Simulation summary

| crystal | space group | functional | result |
|---|---|---|---|
| Ca₈IrSn₂ | C2/m, monoclinic | r2SCAN meta-GGA | worst-axis resistivity scaling figure of merit ρ0 × λ 87.0 ×10⁻¹⁶ Ω m² |
| HfIr₂Pt | P4/mmm, tetragonal | r2SCAN meta-GGA | worst-axis resistivity scaling figure of merit ρ0 × λ 13.5 ×10⁻¹⁶ Ω m² |
| Ba₂PtSn₆ | P3̄m1, trigonal | r2SCAN meta-GGA | worst-axis resistivity scaling figure of merit ρ0 × λ 29.2 ×10⁻¹⁶ Ω m² |
| VFe14Co | Cmmm | r2SCAN meta-GGA | worst-axis resistivity scaling figure of merit ρ0 × λ 11.9 ×10⁻¹⁶ Ω m²; spin polarization of the current 33 % |
| Y₅Al₂Sn | I4/mcm, tetragonal | r2SCAN meta-GGA | worst-axis resistivity scaling figure of merit ρ0 × λ 52.2 ×10⁻¹⁶ Ω m²; spin polarization of the current 13 % |
| Mg₄AgIn₅ | P4/mmm, tetragonal | r2SCAN meta-GGA | worst-axis resistivity scaling figure of merit ρ0 × λ 14.0 ×10⁻¹⁶ Ω m² |
| Ti₂V₃Co | R3̄m, rhombohedral | r2SCAN meta-GGA | worst-axis resistivity scaling figure of merit ρ0 × λ 23.7 ×10⁻¹⁶ Ω m² |
| Ba₂Ni₃ | P3̄m1, trigonal | r2SCAN+rVV10 | worst-axis resistivity scaling figure of merit ρ0 × λ 43.5 ×10⁻¹⁶ Ω m²; spin polarization of the current 1 % |
| EuRu₂P₂ | I4/mmm, tetragonal | r2SCAN meta-GGA | worst-axis resistivity scaling figure of merit ρ0 × λ 19.2 ×10⁻¹⁶ Ω m²; spin polarization of the current -20 % |
| PdVS₂ | R3m, rhombohedral | r2SCAN meta-GGA | worst-axis resistivity scaling figure of merit ρ0 × λ 22.6 ×10⁻¹⁶ Ω m² |
| BaAuInSn₂ | Imm2, orthorhombic | r2SCAN meta-GGA | worst-axis resistivity scaling figure of merit ρ0 × λ 31.4 ×10⁻¹⁶ Ω m² |
| RhGe₄ | P3₁21, trigonal | r2SCAN meta-GGA | worst-axis resistivity scaling figure of merit ρ0 × λ 46.2 ×10⁻¹⁶ Ω m² |
| La₇Rh₅In₆Ge₃ | P6̄, hexagonal | r2SCAN meta-GGA | worst-axis resistivity scaling figure of merit ρ0 × λ 65.9 ×10⁻¹⁶ Ω m² |
| Mg₃CrH₇ | Cmcm, orthorhombic | r2SCAN meta-GGA | worst-axis resistivity scaling figure of merit ρ0 × λ 490 ×10⁻¹⁶ Ω m²; spin polarization of the current -100 % |
| Cr2Pd8As | Immm | r2SCAN meta-GGA | worst-axis resistivity scaling figure of merit ρ0 × λ 27.3 ×10⁻¹⁶ Ω m² |
| Sr₂Cu₃ZnAs₄ | P4̄m2, tetragonal | r2SCAN meta-GGA | worst-axis resistivity scaling figure of merit ρ0 × λ 313 ×10⁻¹⁶ Ω m² |
| YSc₅As₆ | C2/m, monoclinic | r2SCAN meta-GGA | worst-axis resistivity scaling figure of merit ρ0 × λ 58.9 ×10⁻¹⁶ Ω m² |
| W₈Fe | I4/mmm, tetragonal | r2SCAN meta-GGA | worst-axis resistivity scaling figure of merit ρ0 × λ 21.8 ×10⁻¹⁶ Ω m² |
| La₂YAg₂ | P2₁/m, monoclinic | r2SCAN meta-GGA | worst-axis resistivity scaling figure of merit ρ0 × λ 26.1 ×10⁻¹⁶ Ω m² |
| Y₂Pd₂Cu | C2/m, monoclinic | r2SCAN meta-GGA | worst-axis resistivity scaling figure of merit ρ0 × λ 23.9 ×10⁻¹⁶ Ω m² |
| YNi6Pt6 | Immm | r2SCAN meta-GGA | worst-axis resistivity scaling figure of merit ρ0 × λ 22.5 ×10⁻¹⁶ Ω m²; spin polarization of the current 44 % |
| anti-CdI2-type Ti2O | P-3m1 | r2SCAN meta-GGA | worst-axis resistivity scaling figure of merit ρ0 × λ 20.8 ×10⁻¹⁶ Ω m² |
| Rh₆In₂C | P4/mmm, tetragonal | r2SCAN meta-GGA | worst-axis resistivity scaling figure of merit ρ0 × λ 12.4 ×10⁻¹⁶ Ω m² |
| Sc₄Rh₂CuAg | R3̄m, rhombohedral | r2SCAN meta-GGA | worst-axis resistivity scaling figure of merit ρ0 × λ 10.2 ×10⁻¹⁶ Ω m² |
| Fe4CoRh3 | P4/mmm | r2SCAN meta-GGA | worst-axis resistivity scaling figure of merit ρ0 × λ 12.7 ×10⁻¹⁶ Ω m²; spin polarization of the current 61 % |
| Cu₂HfIn | P6₃/mmc, hexagonal | r2SCAN meta-GGA | worst-axis resistivity scaling figure of merit ρ0 × λ 22.8 ×10⁻¹⁶ Ω m² |
| LaNi₂ZnAl₄ | Immm, orthorhombic | r2SCAN meta-GGA | worst-axis resistivity scaling figure of merit ρ0 × λ 19.4 ×10⁻¹⁶ Ω m² |
| YCuBi₂ | P4/nmm, tetragonal | r2SCAN+rVV10 | worst-axis resistivity scaling figure of merit ρ0 × λ 39.9 ×10⁻¹⁶ Ω m² |
| ordered BaPt₂In₀.₅Ga₁.₅ | P4̄m2, tetragonal | r2SCAN meta-GGA | worst-axis resistivity scaling figure of merit ρ0 × λ 36.6 ×10⁻¹⁶ Ω m² |
| MgNi₂Al₉ | I4₁/amd, tetragonal | r2SCAN meta-GGA | worst-axis resistivity scaling figure of merit ρ0 × λ 23.6 ×10⁻¹⁶ Ω m² |
| LaAuBi | R3̄m, rhombohedral | r2SCAN+rVV10 | worst-axis resistivity scaling figure of merit ρ0 × λ 39.4 ×10⁻¹⁶ Ω m² |
| Y₆C₂PSe₃ | C2/m, monoclinic | r2SCAN meta-GGA | worst-axis resistivity scaling figure of merit ρ0 × λ 51.0 ×10⁻¹⁶ Ω m² |